Calculations on Ni substituting for Fe in Heusler FeCo2Ge (space group Fm-3m) (12.5% Ni) with r2SCAN yield a unit-cell edge length a of 5.696 Å, a mean dopant-site bond length (CN = 8) of 2.463 Å and a volumetric strain based on volume per atom of -0.383 %.